Simulation summary

Within r2SCAN+rVV10, As₄SiSnZn₂ [I4̄] (element: Sn) is found to have a site-to-site spread in ¹¹⁹Sn isomer shift (δ_max − δ_min) of 0.00 mm/s and a peak separation of the ¹¹⁹Sn quadrupole doublet of 0.07 mm/s. Within r2SCAN+rVV10, Se₇Sn₅ [C2/m] (element: Sn) is found to have a site-to-site spread in ¹¹⁹Sn isomer shift (δ_max − δ_min) of 1.84 mm/s and a peak separation of the ¹¹⁹Sn quadrupole doublet of 0.88 mm/s. CuSb₃Sn₂ [Cc] (element: Sn) was studied in r2SCAN+rVV10, where its site-to-site spread in ¹¹⁹Sn isomer shift (δ_max − δ_min) equals 0.01 mm/s and its peak separation of the ¹¹⁹Sn quadrupole doublet equals 0.49 mm/s. Within r2SCAN+rVV10, AgNiSn₂ [P3̄m1] (element: Sn) is found to have a site-to-site spread in ¹¹⁹Sn isomer shift (δ_max − δ_min) of 0.00 mm/s and a peak separation of the ¹¹⁹Sn quadrupole doublet of 0.76 mm/s.